Simulation summary

Q: What does PET-OMat-S (machine-learned potential) give for ordered Hf₀.₅Zr₀.₅Nb₂N₃ (C2/m, monoclinic)?
A: The cell volume per atom is 11 Å³ per atom.